DFT results

Crystal & Space group & Case & Method & Remark & Highest zone-center phonon frequency [cm-1] \\
\hline
MgNi$_2$Al & P4/mmm & ε_[110] = +2.25%, uniaxial & AM05 & without LO-TO splitting & 333 \\
KLaBaF$_6$ & P$\bar{6}$ & lattice fixed to that of KLaPbF$_6$ & HSE06 hybrid DFT & without LO-TO splitting & 405 \\
Sr$_2$GeSe$_4$ & P2$_1$/m & - & DFT (PBEsol) & without LO-TO splitting & 291 \\
HfTiMoAu & P4mm & - & r2SCAN meta-GGA & without LO-TO splitting & 280 \\
Ba$_2$Sn$_3$O$_8$ & C2/m & -0.75% biaxial strain parallel to (001) & r2SCAN meta-GGA & without LO-TO splitting & 620 \\
L12 Pt$_3$Al & - & -2.4% biaxial strain parallel to (001) & DFT (PBEsol) & without LO-TO splitting & 244 \\
IrAg2CuAl4 & P3m1 & - & DFT (PBEsol) & without LO-TO splitting & 378 \\
delta-NbNi$_3$ & - & ε_[010] = -1%, uniaxial & DFT (PBEsol) & without LO-TO splitting & 275 \\
Na2BiSbSe4 & P2/m & - & MACE-MPA-0 (machine-learned potential) & without LO-TO splitting & 189 \\
AgIn$_3$As$_2$Te$_2$ & P$\bar{4}$m2 & - & PET-OMAD-S (machine-learned potential) & without LO-TO splitting & 206 \\
MgInGa$_4$S$_8$ & F$\bar{4}$3m & - & DFT (PBEsol) & without LO-TO splitting & 373 \\
SnBr$_2$I$_2$ & C2/c & pressurized to 4.5 GPa & rVV10 & without LO-TO splitting & 248 \\
Ge$_5$C & P2$_1$ & +4.5% [010] uniaxial strain, lateral dimensions fixed & PET-MAD-S 1.6 (machine-learned potential) & without LO-TO splitting & 536 \\
HfTi3Si2C6 & P3m1 & +1.5% biaxial strain in the (0001) plane & DFT (PBEsol) & without LO-TO splitting & 785 \\
HgPbSSe & P6$_3$mc & - & r2SCAN meta-GGA & without LO-TO splitting & 193 \\
ordered Mg$_{0.5}$Cd$_{0.5}$O & R3m & - & r2SCAN meta-GGA & without LO-TO splitting & 567 \\